First-principles data

With PET-OMat-S (machine-learned potential), we obtain for Ni3Cu2Zn3 (Immm) (+3% biaxial strain in the (001) plane) an atomic volume of 12.5 Å3/atom.
Calculations on TaMo₂W₃Al₂ (C2, #5) (-1.5% biaxial strain in the (001) plane) with PET-OMat-S (machine-learned potential) yield an energy relative to the unstrained structure of 10.76 meV atom⁻¹ and a mean biaxial stress (tension positive) of -7.556 GPa.
With SCAN, we obtain for MoReTe₄ (P2₁/m, #11) (remark: doubtful: it includes the strain energy of another functional's geometry) a formation energy from the elements of -0.10 eV atom⁻¹.
With vdW-DF2, we obtain for TiS2 (P63/mmc) a shear modulus (VRH average) of 15.99 GPa, a VRH-averaged elastic modulus E of 42.07 GPa, a relative energy (octahedral 1T polymorph taken as zero) of 160.6 meV atom⁻¹ and a VRH Poisson's ratio of 0.316.
With DFT-PBEsol, we obtain for AgCu₃In₃ (I4mm, #107) (remark: doubtful: the k-mesh, or the interpolation on it, may be too coarse) a cell parameter a of 3.243 Å and a c lattice constant of 22.57 Å.
With DFT-HSE06, we obtain for HfPd₃Si₅ (Imm2, #44) (remark: doubtful: it includes the strain energy of another functional's geometry) a formation energy from the elements of -0.34 eV atom⁻¹.
With DFT-HSE06, we obtain for OsAl₂B₂ (P4/mbm, #127) an atomic volume of 10.3 Å3/atom.
With DFT-r2SCAN, we obtain for Cd₃Be₂SSe₄ (R3m, #160) a harmonic mean of the directional hole effective masses of 0.426 m_0.